Computed values

According to ωB97M-V/C-PCM//B3LYP-D4, the aqueous oxidation of the Ge-Ge bond of GeH(GeH3)(SiH3)-GeH3 (a cluster model of SiGe) by H2O2 (3 further explicit waters, etchant at 1 mol/L, one-step oxidation) (remark: this method missed its lab check; the change with temperature is unreliable; B3LYP-D4 and ωB97M-V disagree, so the saddle may be misplaced; probably too high, as this functional overestimates saddles with a long O-O bond; ωB97M-V's barriers for Ge and SiGe are far above those from measured etch rates) has a log10 k (Eyring, per bond, k in s⁻¹, 80 °C, 1 M etchant) of -16.1.
At the PBE0-D3(BJ)/SMD//B3LYP-D4 level, neutral Si–Sn bond hydrolysis in SiH<sub>3</sub>–SnH<sub>3</sub> (SiGeSn cluster model) in water (+3 explicit H2O, pure H2O, direct, no adduct) (remark: this method missed its lab check; the change with temperature is unreliable) shows a per-bond log10 TST rate (rate in s⁻¹) in water alone at T = 80 °C of 0.9 and a per-bond log10 TST rate (rate in s⁻¹) in water alone at T = 160 °C of 2.0.